First-principles data

WC predicts that the (100) surface of AuClCsF2 in C2/m (9.4 Å film) (remark: doubtful: it includes the strain energy of another functional's geometry) has a surface energy σ of 0.26 J/m2. DFT-r2SCAN predicts that a neutral missing silicon atom (v_{Si}) (site 2 of 2) in C5MoSi2Ta2 in P3m1 (40-atom cell, from the pure elements) has a ΔEf of 4.34 eV. DFT-PBEsol predicts that a two-dimensional structure of SSnTe3Zr has a DOS within ~0.4 eV of EF of 0.305 states/eV per atom. DFT-PBEsol predicts that cadmium replacing chromium (Cd_{Cr}) in CrH5Rb2 in P4/mmm (1 in 4) (remark: not the ground state) has a ΔE_sub of 0.91 eV. PET-OMat-S+D3(BJ) (machine-learned potential) gives S10SnW4 in Cm a Voigt–Reuss–Hill shear modulus of 25.79 GPa, a polycrystalline Young's modulus (Hill) of 65.96 GPa and a Poisson's ratio (Voigt–Reuss–Hill average) of 0.279. DFT-HSE06 predicts that a neutral missing aluminum atom (v_{Al}) (site 3 of 5) in Al7CuNiPt3 in Amm2 (24-atom cell) has a DOS within ~0.4 eV of EF of 0.362 states/eV per atom. LAK gives Mo substituting for Ta in TaCr2 in Fd-3m (1 in 8) a DOS within ~0.4 eV of EF of 0.955 states/eV per atom. r2SCAN+rVV10 predicts that tin replacing tantalum (Sn_{Ta}) in monoclinic lanthanum tantalate in P21/c (12.5% Sn) has a total magnetic moment per cell of 1 μ_B and a highest spin moment of any atom of 0.475 μ_B. DFT (LDA) predicts that a neutral selenium antisite on the tellurium site (Se_{Te}) (site 5 of 5) in a sheet of Ga4In2SeTe5 (36-atom cell) (remark: doubtful) has an electron affinity of 3.93 eV. DFT-HSE06 predicts that zirconium replacing titanium (Zr_{Ti}) in AlCoTi in I4mm (1 in 9) has a DOS within ~0.4 eV of EF of 0.613 states/eV per atom. DFT-r2SCAN gives indium replacing magnesium (In_{Mg}) in cubic magnesium peroxide (6.25% In) a total magnetic moment per cell of 1 μ_B and a highest spin moment of any atom of 0.462 μ_B. DFT-PBEsol gives the (010) surface of CoNi2Ru3 in Cm (7.8 Å film) a DOS within ~0.2 eV of EF of 1.387 states/eV per atom, a spin polarization ratio near the Fermi energy of 1.26 % and a highest spin moment of any atom of 1.590 μ_B. SevenNet-0 (machine-learned potential) predicts that CaGa2SnO6 in R-3 has an incompressibility of 106 GPa. DFT-r2SCAN gives neutral interstitial germanium (Ge_{i}) in CGe5Si2 in Cmm2 (32-atom cell, from the pure elements) a ΔEf of 2.46 eV. DFT-HSE06 predicts that lutetium replacing yttrium (Lu_{Y}) in LaPd9Y2 in P4/mmm (1 in 4) has a ΔE_sub of -0.07 eV. r2SCAN+D3(BJ) gives Bi4Cl4S2SeTe in Cm a conduction-band effective mass of 0.54 m₀. DFT (LDA) predicts that zinc replacing aluminum (Zn_{Al}) in B1 aluminum nitride (1 in 16) (remark: doubtful) has a total magnetic moment per cell of 0.220 μ_B and a highest spin moment of any atom of 0.015 μ_B. DFT-r2SCAN predicts that germanium replacing oxygen (Ge_{O}) (next to 1 Zr) in Ruddlesden-Popper Ba2O4Zr (1 in 20) has a ΔE_sub of 8.27 eV. HISS+SOC predicts that the (11-20) surface of LiLuSTe in P3m1 (12.2 Å film) has an electron affinity of 2.72 eV. DFT-PBEsol gives chromium replacing gallium (Cr_{Ga}) in NaCl-type gallium nitride (1 in 27) a total magnetic moment per cell of 3 μ_B and a highest spin moment of any atom of 2.559 μ_B. DFT-PBEsol gives neutral interstitial fluorine (F_{i}) in MgTe3Zn2 in I-4m2 (30-atom cell, from the pure elements) a ΔEf of -2.81 eV. DFT-HSE06 predicts that Cd3Hg4Te7 in Cm has a theoretical largest eigenvalue gap in the neighborhood of the Fermi level of 0.509 eV and a theoretical gap between the highest occupied and lowest unoccupied levels of 0.509 eV. MACE-MPA-0 (machine-learned potential) gives O7SeZr5 in R3m (remark: doubtful: it relaxed to a cell whose proportions differ from the given one's by over 8%) a polycrystalline transverse sound velocity of 2.854 km s⁻¹ and a ΘD (elastic) of 390.7 K. mBEEF predicts that the (010) surface of In2La3 in Immm (11.1 Å film) has a DOS within ~0.2 eV of EF of 1.084 states/eV per atom. DFT-HSE06 gives the (100) surface of Fe2PdNi in I4/mmm (9.0 Å film) a theoretical band gap Eg of 0.00 eV. MACE-MPA-0 (machine-learned potential) gives the (100) surface of Nb7Mo in I4/mmm (6.9 Å film) a surface energy σ of 2.15 J/m2. DFT-r2SCAN predicts that Ni4Si in I4/m has a V/N of 10.4 A^3/atom. DFT (LDA) predicts that the (11-20) surface of AsO6PbV in P312 (7.5 Å film) (remark: doubtful: it includes the strain energy of another functional's geometry) has a surface energy σ of 0.80 J/m2. DFT-PBEsol gives chromium replacing aluminum (Cr_{Al}) (next to 3 C) in Al6C3N2 in R-3m (1 in 18) (remark: doubtful: the moment doesn't fit the electron count, so bands are partly filled on this k-mesh) a theoretical largest eigenvalue gap in the neighborhood of the Fermi level of 1.050 eV and a theoretical gap between the highest occupied and lowest unoccupied levels of 0.000 eV. DFT-r2SCAN predicts that a neutral Si vacancy (site 3 of 4) in Ge5Si7 in P-4m2 (48-atom cell) has a theoretical gap between the highest occupied and lowest unoccupied levels of 0.000 eV. DFT-r2SCAN predicts that a neutral missing oxygen atom (v_{O}) in CuFeO3 in R-3 (40-atom cell) (remark: not the ground state) has a total magnetic moment per cell of 26 μ_B and a highest spin moment of any atom of 2.969 μ_B. HISS gives the (110) surface of Fe2PtPdNi2 in P4/mmm (5.6 Å film) a WF of 4.47 eV.